1. TiNbO3N (P21): r2SCAN with the gap of HSE06, with independent particles Im(ñ) of the film at 532 nm 0.00, real part of the film's complex refractive index at 532 nm 2.90
2. Pb2HfTiO6 (R3): r2SCAN with the gap of HSE06, with independent particles Im(ñ) of the film at 532 nm 0.00, real part of the film's complex refractive index at 532 nm 2.51
3. Ruddlesden-Popper Sr2TiO4 (I4/mmm): r2SCAN with the gap of HSE06, with independent particles Im(ñ) of the film at 532 nm 0.00, real part of the film's complex refractive index at 532 nm 2.13
4. La2ZrTiO4N2 (P21): r2SCAN with the gap of HSE06, with independent particles Im(ñ) of the film at 532 nm 0.00, real part of the film's complex refractive index at 532 nm 2.65
5. HfTi5O12 (Cmmm): r2SCAN with the gap of HSE06, with independent particles Im(ñ) of the film at 532 nm 0.00, real part of the film's complex refractive index at 532 nm 2.49
6. Hf3TiO2N4 (Ibca): r2SCAN with the gap of HSE06, with independent particles Im(ñ) of the film at 532 nm 0.00, real part of the film's complex refractive index at 532 nm 2.90
7. Zn3TiGe2N6 (Pna21): r2SCAN with the gap of HSE06, with independent particles Im(ñ) of the film at 532 nm 0.00, real part of the film's complex refractive index at 532 nm 2.45
8. Ti2NbO5N (P21/c): r2SCAN with the gap of HSE06, with independent particles Im(ñ) of the film at 532 nm 0.00, real part of the film's complex refractive index at 532 nm 2.79
9. TiS2 (titanium disulfide) (I-42d): r2SCAN with the gap of HSE06, with independent particles Im(ñ) of the film at 532 nm 0.00, real part of the film's complex refractive index at 532 nm 3.04
10. Bi2WO6 (Pca21): r2SCAN with the gap of HSE06, with independent particles Im(ñ) of the film at 532 nm 0.00, real part of the film's complex refractive index at 532 nm 2.45
11. SrHg3Ti4O12 (C2/m): r2SCAN with the gap of HSE06, with independent particles Im(ñ) of the film at 532 nm 0.00, real part of the film's complex refractive index at 532 nm 2.48
12. La2HfTiO4N2 (P21): r2SCAN with the gap of HSE06, with independent particles Im(ñ) of the film at 532 nm 0.00, real part of the film's complex refractive index at 532 nm 2.57